Task: estimate the PBEsol result for the (11-20) LaAgZnAs2 surface [P3m1] (t_film = 4.3 Å).
Answer: CBM depth below vacuum 3.01 eV

Task: estimate the LDA result for the (11-20) surface of wurtzite CdSe [P63mc] (6.4 Å film).
Answer: CBM depth below vacuum 4.41 eV
Measurements on CdSe (P63mc) find an electron affinity of 4.95 eV (approximate value).

Task: estimate the r2SCAN result for the (010) CdHgZnTe3 surface [Imm2] (t_film = 6.7 Å).
Answer: CBM depth below vacuum 3.77 eV

Task: estimate the PBEsol+D3(BJ) result for a 2D sheet of Zn2GeP2Cl2 [C2] (2-layer stack) (remark: doubtful).
Answer: CBM depth below vacuum 3.94 eV

Q: What does PBEsol+D3(BJ) give for the (11-20) ordered GaP0.6As0.4 surface [R3m] (t_film = 7.9 Å)?
A: The CBM depth below vacuum is 4.09 eV.

Q: What does HSE06 give for the (001) surface of CsGaS2-mC16 [C2/c] (5.5 Å film)?
A: The CBM depth below vacuum is 1.87 eV.

Task: estimate the WC result for a 2D sheet of ordered PbS0.5Se0.5 (remark: doubtful).
Answer: CBM depth below vacuum 3.05 eV

Task: estimate the HSE06 result for the (001) diamond cubic Si surface [Fd-3m] (9.5 Å thick hydrogen-passivated film).
Answer: CBM depth below vacuum 3.57 eV

Q: What does rSCAN give for a sheet of SnGe3S5Se3 (remark: doubtful)?
A: The CBM depth below vacuum is 5.64 eV.

Task: estimate the rSCAN result for the (0001) 2H-Ge surface (16.7 Å thick hydrogen-passivated film).
Answer: CBM depth below vacuum 4.31 eV

Task: estimate the PBE result for the (010) HfSnO4 surface [Cmmm] (t_film = 6.8 Å).
Answer: CBM depth below vacuum 5.19 eV

Task: estimate the r2SCAN result for a 2D sheet of ordered W0.5Mo0.5Te2 [Pmma] (1 layer thick).
Answer: CBM depth below vacuum 3.70 eV

Task: estimate the PBE result for the (110) ordered Zn0.5Cd0.5Te surface [I-42d] (t_film = 8.9 Å).
Answer: CBM depth below vacuum 3.57 eV

Task: estimate the PBE result for the (100) surface of Sr4CuCoN4 [C2/m] (12.4 Å film).
Answer: CBM depth below vacuum 1.18 eV

Task: estimate the PBEsol result for the (11-20) Na2TaNbO6 surface [R-3] (t_film = 8.2 Å).
Answer: CBM depth below vacuum 3.97 eV

Task: estimate the SCAN result for the (11-20) surface of Al2GaP2As [P3m1] (3.9 Å film).
Answer: CBM depth below vacuum 3.72 eV

Task: estimate the PBE+D3(BJ) result for a 2D sheet of ordered Mo0.5W0.5S2 [Cm] (3-layer stack) (remark: doubtful).
Answer: CBM depth below vacuum 4.08 eV

Task: estimate the PBE+D3(BJ) result for a 2D sheet of rhombohedral MoS2 (4-layer stack) (remark: doubtful).
Answer: CBM depth below vacuum 4.17 eV
As measured, MoS2 (P63/mmc) has an electron affinity of 4 eV.

Q: What does PBE+D3(BJ) give for a sheet of 3R-MoSSe [R3m] (3 layers) (remark: doubtful)?
A: The CBM depth below vacuum is 3.60 eV.

Q: What does HSE06@PBE give for a sheet of Ge5SiP6 [Cm] (2 layers)?
A: The CBM depth below vacuum is 3.87 eV.

Q: What does r2SCAN+D3(BJ) give for a 2D sheet of tellurantimony (Sb2Te3) (2-layer stack)?
A: The CBM depth below vacuum is 4.22 eV.

Q: What does vdW-DF2 give for the (11-20) CdMnTe2 surface [R3m] (t_film = 9.2 Å) (remark: not the ground state)?
A: The CBM depth below vacuum is 4.38 eV.

Q: What does HSE06 give for the (100) surface of BaZnAsF [P4/nmm] (8.4 Å film)?
A: The CBM depth below vacuum is 2.23 eV.

Task: estimate the PBE+D3(BJ) result for the (110) zinc-blende HgSe surface [F-43m] (t_film = 8.9 Å).
Answer: CBM depth below vacuum 4.77 eV

Task: estimate the WC result for the (10-10) ordered Ge0.75Si0.25 surface [P6_3mc] (10.2 Å thick hydrogen-passivated film).
Answer: CBM depth below vacuum 3.50 eV

Q: What does PBEsol+D3(BJ) give for a 2D sheet of 4H-SnS2 (3-layer stack) (remark: doubtful)?
A: The CBM depth below vacuum is 5.36 eV.
Measurements on SnS2 (P-3m1) find an electron affinity of 4.16 eV (single crystal, 300 K, slight surface contamination, possible band bending, XPS and IPES).

Task: estimate the LDA result for the (110) HP3-SiS2 surface (t_film = 17.1 Å).
Answer: CBM depth below vacuum 4.59 eV

Task: estimate the PBE+D3(BJ) result for the (10-10) wurtzite AlAs surface [P6_3mc] (t_film = 10.3 Å) (remark: doubtful: the k-points may have missed a band edge, or a crossing of bands).
Answer: CBM depth below vacuum 3.64 eV
When AlAs (F-43m) is measured, the electron affinity is 3.5 eV (300 K).

Q: What does revTPSS give for a sheet of Al4P3N?
A: The CBM depth below vacuum is 3.80 eV.

Q: What does PBEsol give for the (110) zinc-blende BP surface [F-43m] (t_film = 6.4 Å)?
A: The CBM depth below vacuum is 5.23 eV.

Task: estimate the WC result for the (11-20) HgZrS3 surface [R-3c] (t_film = 9.9 Å).
Answer: CBM depth below vacuum 5.01 eV

Task: estimate the PBE+D3(BJ) result for the (010) BaSeS surface [Cc] (t_film = 9.6 Å).
Answer: CBM depth below vacuum 3.09 eV